Simulation summary

orthorhombic TiNbWCo$_{9}$ (Amm2), substitutional iridium on the cobalt site (IrCo) (next to 8 Co, 2 Nb and 2 W), 1 of 18 replaced; MACE-MPA-0 (machine-learned potential); substitution energy: -0.33 eV
Y3NiSn5 (P-62m); GGA-PBEsol (remark: doubtful: the cell is unstable against strain in DFT); elastic constant C11: 41.08 GPa; elastic constant C12: 121.9 GPa; elastic constant C13: 44.51 GPa; elastic constant C33: 121.5 GPa; elastic constant C44: 20.33 GPa
hP12-WB$_{2}$, substitutional iridium on the tungsten site (IrW), 1 of 16 replaced; r²SCAN; density of states within about 0.4 eV of the Fermi level: 0.260 states/eV per atom
rhombohedral Pd$_{2}$CuSn$_{4}$ (R$\bar{3}$m), (10$\bar{1}$1) surface plane, slab thickness = 11.0 Å; GGA-PBEsol (remark: doubtful); density of states within about 0.2 eV of the Fermi level: 0.351 states/eV per atom
tetragonal YBiO$_{2}$F$_{2}$ (P$\bar{4}$m2); HSE; calculated widest gap near the Fermi level: 3.280 eV; calculated gap between filled and empty levels: 3.280 eV
anatase HfO$_{2}$, (110) surface plane, slab thickness = 5.6 Å; PET-MAD-S 1.6 (machine-learned potential); surface energy: 1.74 J/m²
tetragonal SrNi$_{4}$Sn$_{2}$ (I4/mcm), (101) surface plane, slab thickness = 5.5 Å; HSE; calculated band gap: 0.00 eV
tetragonal CsCdAs (P4/nmm), (100) surface plane, slab thickness = 6.9 Å; HSE; calculated smallest direct gap: 0.882 eV
orthorhombic PdSn$_{5}$ (Fmmm), substitutional gold on the palladium site (AuPd), 1 of 4 replaced; GGA-PBEsol; substitution energy: 0.74 eV
WPO4F (C2/c); r²SCAN (remark: doubtful: it includes the strain energy of another functional's geometry); formation energy: -2.14 eV per atom
NaNiO2 (Pmmn), (010) surface, 6.8 Å film; optB88-vdW (remark: doubtful: it includes the strain energy of another functional's geometry); surface energy: 0.61 J/m²
tetragonal Ti$_{3}$Si$_{2}$ (P4/mbm); vdW-DF; density of states within about 0.4 eV of the Fermi level: 0.819 states/eV per atom
tetragonal Ba$_{4}$Hf$_{3}$S$_{10}$ (I4/mmm); r²SCAN; lattice constant a: 4.975 Å; lattice constant c: 35.56 Å
monoclinic La$_{3}$In$_{2}$Ga$_{2}$ (C2/m), (010) surface plane, slab thickness = 10.4 Å; GGA-PBEsol; surface energy: 1.02 J/m²
tetragonal ordered Mo$_{0.5}$W$_{2.5}$Si (P$\bar{4}$m2); r²SCAN; density of states within about 0.4 eV of the Fermi level: 0.422 states/eV per atom; shear modulus (Hill average): 152.9 GPa; Young's modulus (Hill average): 390.5 GPa; energy of mixing from Mo3Si and W3Si in the Pm-3n structure: -1.511 meV/atom; Poisson's ratio (Hill average): 0.277; longitudinal speed of sound in a polycrystal: 5.742 km/s
orthorhombic K$_{2}$PdF$_{3}$Br (Amm2); GGA-PBEsol; electron effective mass: 1.20 electron masses